With DFT-HSE06, we obtain for Ba3SrC8 (C2) (remark: doubtful: it includes the strain energy of another functional's geometry) an energy of mixing from BaC2 and SrC2 in the C2/c structure of 3.902 meV/atom.